crystal; theory; resistance-area product [fΩ m²]
(21-30) GB in Ru (configuration 2) with the Ru atom at the expanded site removed; r2SCAN (on a learned potential's structure); 0.8666